Calculated properties

| Formula | Space group | Case | Theory | Remark | Result |
|---|---|---|---|---|---|
| Sr3Zn4Sb4 | C2/m | neutral Sr vacancy (17-fold site), 33-atom cell | PBE | - | density of states N(E) averaged over approximately E_F ± 0.4 eV 0.331 states/eV per atom |
| RuLaSi | No. 129 | point defect Cu_Ru, 1 in 8 | SCAN | - | density of states N(E) averaged over approximately E_F ± 0.4 eV 0.573 states/eV per atom |
| B1 HfN | - | point defect W_Hf, 12.5% W | PW91 | - | density of states N(E) averaged over approximately E_F ± 0.4 eV 0.309 states/eV per atom |
| MoCrN₂ | No. 164 | - | revTPSS | doubtful | density of states N(E) averaged over approximately E_F ± 0.4 eV 0.667 states/eV per atom |
| Pb2CGe | R3m | N substituting for C, 14.3% N | PBEsol | - | density of states N(E) averaged over approximately E_F ± 0.4 eV 0.324 states/eV per atom |
| VC | No. 71 | - | rSCAN | - | density of states N(E) averaged over approximately E_F ± 0.4 eV 0.550 states/eV per atom |
| MoWNb₂ | No. 25 | point defect Pb_Nb (site 2 of 4), 6.25% Pb | PBE | - | density of states N(E) averaged over approximately E_F ± 0.4 eV 0.661 states/eV per atom |
| EuBaSi₄ | No. 164 | neutral point defect Hᵢ, 24-atom cell | PBE | - | density of states N(E) averaged over approximately E_F ± 0.4 eV 0.674 states/eV per atom; spin polarisation in the vicinity of the Fermi level 49.64 %; total spin moment m_s of the cell 27.3 μB; maximum local spin moment 6.664 μB |
| VTiO₄ | No. 65 | neutral point defect Vac_O (next to 2 Ti and 1 V), 24-atom cell | RPBE | - | density of states N(E) averaged over approximately E_F ± 0.4 eV 0.458 states/eV per atom; spin polarisation in the vicinity of the Fermi level 91.62 %; total spin moment m_s of the cell 5.998 μB; maximum local spin moment 1.443 μB |
| tetragonal AlPt₃ | No. 127 | point defect Zn_Pt (site 1 of 3), 8.33% Zn | PBEsol | doubtful: this method may have relaxed the cell to another structure than the given one | density of states N(E) averaged over approximately E_F ± 0.4 eV 0.382 states/eV per atom |
| Ti₃Hf₂N₅ | No. 139 | neutral point defect V_N (next to 5 Hf and 1 Ti), 50-atom cell | r2SCAN+D3(BJ)-ATM | - | density of states N(E) averaged over approximately E_F ± 0.4 eV 0.392 states/eV per atom |
| ScHf3Al12 | P4mm | Ga substituting for Al (site 7 of 8), 1 in 24 | PBE | - | density of states N(E) averaged over approximately E_F ± 0.4 eV 0.289 states/eV per atom |